compound, space group, functional, result
monoclinic Pr2SbO5F, P21/c, r2SCAN meta-GGA, mean Bader basin volume (Pr) 16.3 Å³; mean Bader basin volume (Sb) 9.0 Å³; mean Bader basin volume (O) 13.0 Å³; mean Bader basin volume (F) 12.3 Å³
Sr8Cu2Au, C2/m, r2SCAN meta-GGA, mean Bader basin volume (Sr) 38.7 Å³; mean Bader basin volume (Cu) 55.0 Å³; mean Bader basin volume (Au) 61.2 Å³